| formula | space group | case | method | computed band gap E_g [eV] |
|---|---|---|---|---|
| CrGe | P2₁3 | under biaxial strain of +1.5% in the (001) plane | GGA-PBEsol | 0.00 |
| GaClBr₂ | P1 | - | HSE06+D3(BJ) | 3.80 |
| SrFeRhP₂ | I4̄m2 | - | rev-vdW-DF2 | 0.00 |
| Ag₂NiAl₃ | P4/mmm | using the Rh₂NiAl₃ cell parameters | HSE12s | 0.00 |
| In3Li | Pm-3m | - | HSE06 | 0.00 |
| Mn₄AlC | I422 | - | r²SCAN | 0.00 |
| Co₅Ni | P4/mmm | - | PBEsol+DMFT | 0.00 |
| SnGe₂Si₂ | Imm2 | - | AM05+SOC | 0.00 |
| GaBP₂ | R3m | ε_[11̄00] = -1.5%, uniaxial | HSE03 | 0.69 |
| Ca₃STe₂ | P3̄m1 | using the Sr₃STe₂ cell parameters | M08-HX | 4.73 |
| MgBi₂F₈ | C2/m | - | GW (G0W0@HSE06) | 8.04 |
| CsRb₂KS₂ | P4̄m2 | ε_[100] = +2.4%, uniaxial | HSE06 | 2.84 |